{"compound": "Mn4AlSnGe", "space_group": "P4/nmm, no. 129", "method": "DFT (r2SCAN)", "average volume per atom [Å³ per atom]": 15.8}
{"compound": "Nb2MnAl5", "space_group": "P4/nmm, no. 129", "system": "no spin", "method": "DFT (r2SCAN)", "average volume per atom [Å³ per atom]": 15.4}
{"compound": "AgTa2Se4", "space_group": "P63/mmc, no. 194", "system": "no spin", "method": "r²SCAN+rVV10", "average volume per atom [Å³ per atom]": 22.3}
{"compound": "TiCr2GeC2", "space_group": "P63/mmc, no. 194", "method": "DFT (r2SCAN)", "average volume per atom [Å³ per atom]": 11.3}
{"compound": "YRhGe", "space_group": "Pnma", "method": "r²SCAN+rVV10", "average volume per atom [Å³ per atom]": 18.5}
{"compound": "ordered Ba0.5Sr0.5AuAs", "space_group": "Pnnm, no. 58", "method": "DFT (r2SCAN)", "average volume per atom [Å³ per atom]": 26.2}
{"compound": "CuMgGe3N5", "space_group": "P21/c, no. 14", "method": "DFT (r2SCAN)", "average volume per atom [Å³ per atom]": 12.0}
{"compound": "GeSe2 (germanium diselenide)", "space_group": "Pmc21, no. 26", "system": "no spin", "method": "r²SCAN+rVV10", "average volume per atom [Å³ per atom]": 26.5}
{"compound": "SrZnNiO3", "space_group": "C2/m, no. 12", "method": "r²SCAN+U", "average volume per atom [Å³ per atom]": 12.1}
{"compound": "YMgCu4", "space_group": "F-43m", "method": "revTPSS", "average volume per atom [Å³ per atom]": 15.1}
{"compound": "Na2GaMoO4", "space_group": "R-3m, no. 166", "method": "r²SCAN+U", "average volume per atom [Å³ per atom]": 10.9}
{"compound": "FrDy2AlO5", "space_group": "Pnma, no. 62", "method": "DFT (r2SCAN)", "average volume per atom [Å³ per atom]": 16.1}
{"compound": "Y2PtP2S", "space_group": "P4/nmm", "method": "r²SCAN+rVV10", "average volume per atom [Å³ per atom]": 19.7}
{"compound": "Zn2Ni2O5", "space_group": "C2/m, no. 12", "method": "r²SCAN+U", "average volume per atom [Å³ per atom]": 10.0}
{"compound": "ScIrZnGa", "space_group": "F-43m, no. 216", "method": "DFT (r2SCAN)", "average volume per atom [Å³ per atom]": 15.5}
{"compound": "Mg2HfSnO6", "space_group": "R3, no. 146", "method": "r²SCAN+U+rVV10", "average volume per atom [Å³ per atom]": 11.2}
{"compound": "Ti2Zn3Si", "space_group": "Pbam, no. 55", "method": "DFT (r2SCAN)", "average volume per atom [Å³ per atom]": 14.5}
{"compound": "Cs9(CN)2Cl7", "space_group": "Cm, no. 8", "method": "DFT (r2SCAN)", "average volume per atom [Å³ per atom]": 32.7}
{"compound": "MgV4O5", "space_group": "I4/m, no. 87", "method": "r²SCAN+U", "average volume per atom [Å³ per atom]": 9.9}
{"compound": "Ca3CSe", "space_group": "P3m1, no. 156", "method": "DFT (r2SCAN)", "average volume per atom [Å³ per atom]": 28.9}
{"compound": "ScFeRu2B2", "space_group": "P-6m2, no. 187", "method": "DFT (r2SCAN)", "average volume per atom [Å³ per atom]": 12.6}
{"compound": "Cu2ZrO5", "space_group": "P21/m, no. 11", "method": "DFT (r2SCAN)", "average volume per atom [Å³ per atom]": 11.1}
{"compound": "CuInSnSiN4", "space_group": "P21/c, no. 14", "method": "r²SCAN+rVV10", "average volume per atom [Å³ per atom]": 12.4}
{"compound": "BiGa3O6", "space_group": "C2/c, no. 15", "method": "DFT (r2SCAN)", "average volume per atom [Å³ per atom]": 12.1}